With PBE0, we obtain for a neutral missing Sn atom in Ga₂O₄Sn in Ama2 (42-atom cell) a calculated largest energy gap near the Fermi level of 2.637 eV and a calculated E_gap (HOMO-LUMO) of 2.637 eV.